Calculated properties

## perovskite NaSbO3 (Pnma), (010) surface
DFT-r2SCAN results
remark: may be polar
surface energy σ: 1.58 J/m2

## Cr₂CoP₃ (011) surface (Pnma, #62)
DFT-r2SCAN results
surface energy σ: 1.38 J/m2

## Zr2O2Te (I4/mmm), (102) surface
DFT-r2SCAN results
surface energy σ: 1.01 J/m2

## NaLi₆La₄V₈O₂₄ (111̄) surface (Pmm2, #25)
DFT-r2SCAN results
surface energy σ: 1.16 J/m2

## Pd₂CoIn (100) surface (I4/mmm, #139)
DFT-PBEsol results
surface energy σ: 1.35 J/m2

## BaMoO₃ (101̄7) surface (R3̄m, #166)
DFT-r2SCAN results
surface energy σ: 1.19 J/m2

## ZnGa2S4 (Imma), (001) surface
DFT-r2SCAN results
surface energy σ: 0.22 J/m2

## C₄₂H₂₂O₂N₆S₈ (001) surface (P1̄, #2)
r2SCAN+rVV10 results
surface energy σ: 0.14 J/m2